compound, symmetry, case, method, remark, CBM effective mass [m_0]
ordered Sn0.5Si0.5C, P-4m2, -, PBEsol, -, 0.29
silver aluminium oxide, R3m, at 4.5 GPa, PBE+D3(BJ), -, 0.35
Sr2BiNbO6, Pmm2, -, rVV10, doubtful, 1.67
wurtzite Si0.5Ge0.5, -, -, WC, doubtful, 0.27
ordered Ba0.75Sr0.25O, Pm-3m, uniaxial [001] strain of +1.5%, optB88-vdW, -, 0.49
Ba2Sr2MoRuO8, Amm2, +1% (001) biaxial strain, PBE, doubtful: the gap is so narrow that the bands may be inverted, 0.65
Pb2HfTiO6, R3m, -, WC, -, 1.18
GaScO3, R-3c, -, PBEsol, -, 0.40